GaOsO4 (space group I41md)
functional: DFT-r2SCAN
number of electrons in occupied 4s states per Ga atom: 0.5
band center ε_4s − E_F of occupied Ga states: -7.56 eV
number of electrons in occupied 4p states per Ga atom: 0.7
band center ε_4p − E_F of occupied Ga states: -5.78 eV
number of electrons in occupied 5d states per Os atom: 5.3
band center ε_5d − E_F of occupied Os states: -4.79 eV

BiPdScSe₃ (space group No. 11)
functional: r2SCAN+rVV10
magnitude of the Sc quadrupole coupling constant: 7.99 MHz
highest-frequency Sc NQR line: 1.70 MHz